DFT results

- the first intermediate in the aqueous cleavage of the Si-N bond of SiF3-NHSiH3 (a cluster model of silicon nitride) by water (helped by H2SO4), 3 further explicit waters, etchant at 1 mol/L, its parts already together, associative path; at this point: adduct: B3LYP-D4/C-PCM Si-N distance (bond to the leaving group) 1.740 Å, Si-O distance (new bond) 1.721 Å, angle between the new bond and the bond to the leaving group 121 degrees
- Hf$_{0.5}$Zr$_{0.5}$O$_{2}$ in the orthorhombic Pbcn structure with 3.12% Sc and 3.12% Ta substitution on the cation sublattice, 0 GPa, Hf$_{15}$Zr$_{15}$ScTaO$_{64}$ quasirandom supercell, single configuration: r2SCAN+rVV10 effective coordination number of Sc 5.9, mean bond length of Sc 2.108 Å, effective coordination number of Hf 5.8, mean bond length of Hf 2.080 Å, effective coordination number of Zr 5.8, mean bond length of Zr 2.095 Å
- amorphous HfO$_{2}$ with an initial OH coverage of 6.7 nm⁻², after substitution of 0.8 OH/nm² by Br, lateral cell area of 1.20 nm²: HSE06//r2SCAN+rVV10 (remark: one patch of a glass that a learned potential made) shift of the vacuum level from the unmodified surface (against the potential deep in the slab) 0.73 eV
- a-In–Ga–Zn–O with cation ratio In:Ga:Zn = 1:2:1, O atom (bonded to 2 In and 2 Zn; 3.46 Å from the defect) at interstitial H (charge -1; as H on metal; nearest metals Zn at 1.5 Å, Ga at 2.1 Å, In at 3.3 Å, Zn at 3.4 Å and Ga at 3.5 Å): HSE06 on r2SCAN geometries (remark: such values missed their lab check; a learned potential made the glass; usually not the lowest form at this charge; includes a lasting rearrangement of the glass; the sign means little, as η is near 1) quadrupole coupling C_Q of ¹⁷O 2.66 MHz
- gas-phase reaction Al(NH2)(NMe2)2 → Al(NMe2)2 + NH2: a collision-limit estimate on ωB97M(2)//PBE0-D3(BJ) (remark: not checked against measurements) log10 of an upper bound on the high-pressure rate constant in s⁻¹ (200 °C) -31.1, log10 of an upper bound on the high-pressure rate constant in s⁻¹ (300 °C) -22.5, log10 of an upper bound on the high-pressure rate constant in s⁻¹ (400 °C) -16.5
- bare W(110), surface W atom (bonded to 10 W, and to F of the adsorbate; level with the adsorbate-free surface's top heavy atom; one of 8 alike) beside reacted MoF6 (split into F4Mo (on W) and 2 × F (on W)), coverage 0.88 per nm²: r2SCAN ΔSCF on r2SCAN+rVV10 geometries (remark: its lab check passed, but had no case like this; other products may be lower) core-level W 4f7/2 binding energy (from the Fermi level, calibrated to one measured line) 31.41 eV, core-level W 4f7/2 binding-energy shift (relative to the substrate's own line) 0.02 eV, initial-state part of the W 4f7/2 shift (relative to the substrate's own line) 0.13 eV, final-state (screening) part of the W 4f7/2 shift (relative to the substrate's own line) -0.11 eV
- pristine GaAs(110), surface Ga atom (bonded to 3 As, and to Cl of the adsorbate; 0.2 Å below the adsorbate-free surface's top heavy atom) beside reacted SiH2Cl2 (split into ClH2Si (on As) and Cl (on Ga)), surface coverage 0.74 nm⁻²: HSE06 ΔSCF on r2SCAN+rVV10 geometries (remark: its lab check passed, but had no case like this; other products may be lower) core-level Ga 2p3/2 binding-energy shift (relative to the substrate's own line) 0.17 eV
- In-doped wurtzite GaN with In on 33.3% of cation sites, (0001)-oriented film at +1% biaxial strain, single Ga$_{32}$In$_{16}$N$_{48}$ special quasirandom structure, monodomain: DFT-PBEsol (remark: not checked against measurements) piezoelectric constant e33 1.05 C/m², piezoelectric constant e31 -0.40 C/m², piezoelectric constant e15 -0.29 C/m², piezoelectric constant e31,f of a clamped film -0.72 C/m²